Computed values

| formula | space group | case | functional | E_surf [J m⁻²] |
|---|---|---|---|---|
| Pd3Zn2O8 | C2/m | (100) surface, 9.4 Å slab | r²SCAN+rVV10 | 0.60 |